Simulation summary

MACE-MPA-0 (machine-learned potential) gives In₃Sn₂ (P3̄m1) an atomic volume of 30.0 A^3/atom. MACE-MPA-0 (machine-learned potential) gives Sr₂IrPtN₂ (Pmmm) an atomic volume of 19.0 A^3/atom.